Computed values

## tetragonal WHf8 (I4/mmm)
PET-OMAD-S (machine-learned potential) results
remark: without LO-TO splitting
highest Γ-point phonon frequency: 128 1/cm

## cubic Pt6Zr2B (Fm-3m)
PET-MAD-S 1.6 (machine-learned potential) results
remark: without LO-TO splitting
highest Γ-point phonon frequency: 513 1/cm